Calculated properties

We ran ωB97M-V/SMD//B3LYP-D4 on the first intermediate in the aqueous cleavage of the Zn-O bond of Zn(OH)(H2O)2-OZn(OH)(H2O)2 (a cluster model of an oxide of In, Ga, Zn or Sn, such as IGZO or ITO) by two HF (3 further explicit waters, etchant at 1 mol/L, its parts already together, a path on which the metal first binds the new group; at this point: with the bond whole and a new group other than water on the metal) and found that its Zn-O Wiberg bond order (bond to the leaving group) is 0.16, its intrinsic atomic orbital charge on the central Zn is 1.56 e, its intrinsic atomic orbital charge on the leaving O is -1.10 e and its Zn-F Wiberg bond order (new bond) is 0.17.
When the intermediate in the aqueous cleavage of the Zn-O bond of Zn(OH)(H2O)2-OZn(OH)(H2O)2 (a cluster model of an oxide of In, Ga, Zn or Sn, such as IGZO or ITO) by HBr (3 further explicit waters, etchant at 1 mol/L, its parts already together, a path on which the metal first binds the new group; at this point: with the bond whole and a new group other than water on the metal) is calculated with ωB97M-V/SMD//B3LYP-D4, the Zn-O Wiberg bond order (bond to the leaving group) is 0.15, the intrinsic atomic orbital charge on the central Zn is 1.48 e, the intrinsic atomic orbital charge on the leaving O is -1.11 e and the Zn-Br Wiberg bond order (new bond) is 0.30.
When the first intermediate in the aqueous cleavage of the Zn-O bond of Zn(OH)(H2O)2-OSn(OH)3 (a cluster model of an oxide of In, Ga, Zn or Sn, such as IGZO or ITO) by oxalic acid (3 further explicit waters, etchant at 1 mol/L, a path on which the metal first binds the new group; at this point: with the bond whole and a new group other than water on the metal) is calculated with ωB97M-V/SMD//B3LYP-D4, the Zn-O Wiberg bond order (bond to the leaving group) is 0.15, the intrinsic atomic orbital charge on the central Zn is 1.57 e and the intrinsic atomic orbital charge on the leaving O is -0.97 e.
We ran ωB97M-V/SMD//B3LYP-D4 on the first intermediate in the aqueous cleavage of the Zn-O bond of Zn(OH)(H2O)2-OIn(OH)2(H2O) (a cluster model of an oxide of In, Ga, Zn or Sn, such as IGZO or ITO) by HF2⁻ (3 further explicit waters, etchant at 1 mol/L, a path on which the metal first binds the new group; at this point: with the bond whole and a new group other than water on the metal) and found that its Zn-O Wiberg bond order (bond to the leaving group) is 0.15, its intrinsic atomic orbital charge on the central Zn is 1.57 e, its intrinsic atomic orbital charge on the leaving O is -1.04 e and its Zn-F Wiberg bond order (new bond) is 0.18.